Calculated properties

Crystal, Case, Functional, r(Br_ads–Ir_surf) [angstrom], Height above the topmost non-hydrogen atom of the adsorbate-free surface [angstrom]
(2×2) phase of fcc-site O on Ir(111) at 1/4 ML coverage, "Br atom (bonded to Ir of the surface) of adsorbed atomic Br, adsorption density 0.98 nm⁻²", r2SCAN+rVV10, 2.43, 1.2